Computed values

Q: What does HSE06 give for a Ti(Nb) center in Mo2W5Nb (space group #139) (1/4 substitution)?
A: The N(E) within ~0.4 eV of EF is 0.341 states/eV per atom.

Task: estimate the WC result for Al3GaPt4Sr2 (space group #115).
Answer: N(E) within ~0.4 eV of EF 0.479 states/eV per atom

Task: estimate the PBEsol result for a Pd(Ag)^0 center in Ag2Pd9Nb (space group #123) (simulation box of 24 atoms).
Answer: N(E) within ~0.4 eV of EF 0.894 states/eV per atom

Task: estimate the r²SCAN+SOC result for a Mo(Ti) center (site 3 of 4) in VNb3Ti4N8 (space group #8) (1/12 substitution).
Answer: N(E) within ~0.4 eV of EF 0.432 states/eV per atom

Q: What does r²SCAN give for Zr substituting for La in La3Ru2 (space group R-3c) (1 in 18)?
A: The N(E) within ~0.4 eV of EF is 0.548 states/eV per atom.

Task: estimate the PBEsol result for a Va(Sn)^0 center (site 3 of 3) in Sn6Ta6La (space group #191) (simulation box of 26 atoms).
Answer: N(E) within ~0.4 eV of EF 0.467 states/eV per atom

Q: What does r²SCAN give for Lu substituting for Y (14-fold site) in Y6PdIn2 (space group P-62m) (1 in 18)?
A: The N(E) within ~0.4 eV of EF is 1.274 states/eV per atom.

Task: estimate the r²SCAN result for a neutral O vacancy (4-fold site) in CaFeO3 (space group Pnma) (40-atom cell) (remark: doubtful: the cells may differ in a second way, such as a distortion that only some of them made, so their differences needn't come from the stated change).
Answer: N(E) within ~0.4 eV of EF 0.196 states/eV per atom and spin polarisation of the electronic states near the Fermi level -29.23 %

Task: estimate the PBEsol result for a Va(Sn)^0 center (site 5 of 5) in ordered Sn0.3125Ge0.5625Si0.125 (space group #8) (simulation box of 48 atoms) (remark: doubtful: it relaxed to a cell whose proportions differ from the given one's by over 8%).
Answer: N(E) within ~0.4 eV of EF 0.194 states/eV per atom

Q: What does r²SCAN give for a Si(Ge) center in Ir2Ti3Ge3 (space group #189) (1/9 substitution)?
A: The N(E) within ~0.4 eV of EF is 0.573 states/eV per atom.

Task: estimate the HSE06 result for a Na(Sr) center in Ag5Sr (space group #216) (1/4 substitution).
Answer: N(E) within ~0.4 eV of EF 0.270 states/eV per atom

Q: What does HSE06 give for Al5RhTi (space group #123)?
A: The N(E) within ~0.4 eV of EF is 0.286 states/eV per atom.

Q: What does rVV10 give for Zn2AuMg5 (space group #140)?
A: The N(E) within ~0.4 eV of EF is 0.310 states/eV per atom.

Q: What does r²SCAN give for TaCr3Al2C2 (space group P3m1)?
A: The N(E) within ~0.4 eV of EF is 0.674 states/eV per atom.

Q: What does WC give for Sn2Au3Ca2 (space group #12)?
A: The N(E) within ~0.4 eV of EF is 0.318 states/eV per atom.

Task: estimate the PBEsol result for a Va(Zn)^0 center (14-fold site) in Zn2Au2Ti (space group #63) (simulation box of 30 atoms).
Answer: N(E) within ~0.4 eV of EF 0.504 states/eV per atom